{"compound": "Ta2CrMn8Al", "space_group": "P3m1", "system": "neutral Mn vacancy (next to 6 Mn), 36-atom cell, from the pure elements", "method": "PET-OMat-S (machine-learned potential)", "formation energy [eV]": 2.43}
{"compound": "Hf4AuSnN2", "space_group": "P-6m2", "system": "neutral Hf-on-Au antisite, 32-atom cell, from the pure elements", "method": "PET-OMat-S (machine-learned potential)", "formation energy [eV]": 1.34}
{"compound": "YAlGe", "space_group": "I4/mmm", "system": "neutral Ge-on-Al antisite, 30-atom cell, from the pure elements", "method": "PET-OMAD-S (machine-learned potential)", "formation energy [eV]": 0.37}
{"compound": "RhPt", "space_group": "P4/nmm", "system": "neutral Rh vacancy defect, 32-atom cell, Rh-rich", "method": "PBEsol", "formation energy [eV]": 1.48}
{"compound": "YRuSi", "space_group": "P4/nmm", "system": "neutral Y-on-Ru antisite, 24-atom cell, from the pure elements", "method": "SCAN+rVV10", "remark": "doubtful: it includes the strain energy of another functional's geometry", "formation energy [eV]": 3.08}
{"compound": "Al2B4PAs5", "space_group": "Cm", "system": "neutral Al vacancy defect (next to 2 As and 2 P), 36-atom cell, from the pure elements", "method": "HSE06", "remark": "doubtful: it includes the strain energy of another functional's geometry", "formation energy [eV]": 1.84}
{"compound": "Pd3Sn", "space_group": "I4/mmm", "system": "neutral Sn vacancy defect, 32-atom cell, Pd-rich", "method": "r2SCAN", "formation energy [eV]": 1.02}
{"compound": "LaYAl2", "space_group": "Fm-3m", "system": "neutral B in an interstitial position, 32-atom cell, from the pure elements", "method": "PBEsol", "formation energy [eV]": 1.05}
{"compound": "TaPd9Sb2", "space_group": "P4/mmm", "system": "neutral Sb vacancy defect, 24-atom cell, from the pure elements", "method": "r2SCAN+SOC", "remark": "doubtful: it includes the strain energy of another functional's geometry", "formation energy [eV]": 1.52}
{"compound": "HfTiIr4Zn2", "space_group": "P4/mmm", "system": "neutral Hf vacancy, 32-atom cell, from the pure elements", "method": "HSE06", "remark": "doubtful: it includes the strain energy of another functional's geometry", "formation energy [eV]": 6.10}
{"compound": "MnPd2Ga", "space_group": "I4/mmm", "system": "neutral Pd-on-Mn antisite, 32-atom cell, from the pure elements", "method": "r2SCAN", "formation energy [eV]": 0.19}
{"compound": "Ga5AlPAs5", "space_group": "Cm", "system": "neutral As vacancy defect (site 4 of 5), 36-atom cell, from the pure elements", "method": "vdW-DF2", "remark": "doubtful: it includes the strain energy of another functional's geometry", "formation energy [eV]": 1.90}